Co3Si in Cmmm, (021) surface by DFT (r2SCAN) → surface energy σ 2.48 J/m^2
Y11PdW12O48 in Pm by r²SCAN+U (remark: the magnetic order is undecided) → maximum on-site magnetic moment 1.24 μB, saturation magnetization 0.11 T